With DD-r²SCAN, we obtain for Cd on Ge's site in rutile GeO2 (P42/mnm) (in its lowest form at each charge) (remark: the supercell may bias an open shell's anisotropy; not checked against measurements) a lowest eigenvalue of the elastic dipole tensor in charge state -1, with the Fermi level at the VBM (positive for lattice expansion) of 15.4 eV, an intermediate principal double-force moment of the defect (elastic dipole, positive = expansive), charge -1, Fermi level at the top of the valence band of 24.1 eV and a highest principal component of the elastic dipole tensor, P$_{max}$ (charge state -1, Fermi level at the valence band maximum, positive for expansion of the host) of 29.0 eV. With rev-vdW-DF2 + harmonic transition-state theory, we obtain for outward diffusion of N at the Si-terminated PtSi(011) surface (axes b < a < c, 1.3 N atoms/nm², from its most stable site 2.37 to 4.73 Å deep to that up to 2.37 Å deep) (remark: not checked against measurements) a common logarithm of the first-order rate constant (s⁻¹) at 200 °C of 3.6, a common logarithm of the first-order rate constant (s⁻¹) at 300 °C of 5.3 and a common logarithm of the first-order rate constant (s⁻¹) at 400 °C of 6.5.